Computed values

Calculations on Sc2As (Pnma) with r2SCAN yield a ΔE_f of -1.07 eV per atom.

With r2SCAN+rVV10, we obtain for the yttrium scandium bismuth selenide YScBiSe (R3m, #160) a ΔE_f of -1.39 eV per atom.

With r2SCAN+rVV10, we obtain for the cesium mercury gallium iodide Cs2HgGaI3 (Immm, #71) a ΔE_f of -1.09 eV per atom.

Calculations on PdSi3P2 (P1, #1) with r2SCAN yield a ΔE_f of -0.28 eV per atom.

Calculations on intermetallic ZrTi2Zn3 (P4/mmm, #123) with r2SCAN yield a ΔE_f of -0.26 eV per atom.

With r2SCAN, we obtain for the scandium niobium germanide ScNbGe (I4/mmm, #139) a ΔE_f of -0.70 eV per atom.

With r2SCAN, we obtain for intermetallic Ti8MnAl2 (Immm, #71) a ΔE_f of -0.18 eV per atom.

Experimentally, CeIn3 (Pm-3m) has a formation enthalpy of -47.88 kcal/mol, or -0.5191 eV/atom (AuCu3 type, 298 K, DTA). Calculations on CeIn3 (Pm-3m) with r2SCAN yield a ΔE_f of -0.54 eV per atom.

Calculations on the titanium chromium silicide Ti2Cr3Si (R-3m, #166) with r2SCAN yield a ΔE_f of -0.19 eV per atom.

With r2SCAN+rVV10, we obtain for C12H9Cl2NO4 (P-1) a ΔE_f of -0.30 eV per atom.

Calculations on the rubidium lead uranium telluride Rb2PbUTe4 (P2/m, #10) with r2SCAN+rVV10 yield a ΔE_f of -1.05 eV per atom.

Calculations on Ta2Te (C2/m) with r2SCAN yield a ΔE_f of -0.18 eV per atom.

With r2SCAN, we obtain for β-copper divanadate a ΔE_f of -1.89 eV per atom.

In experiments on PbSe (Fm-3m), the formation enthalpy is -99.997 kJ/mol. With r2SCAN+rVV10, we obtain for PbSe (lead monoselenide) (P6_3mc, #186) a ΔE_f of -0.61 eV per atom.

Calculations on C10H13ClO2 (P2_1, #4) with r2SCAN+rVV10 yield a ΔE_f of -0.21 eV per atom.

With r2SCAN, we obtain for SrPd2SnSi (P4/nmm) a ΔE_f of -0.76 eV per atom.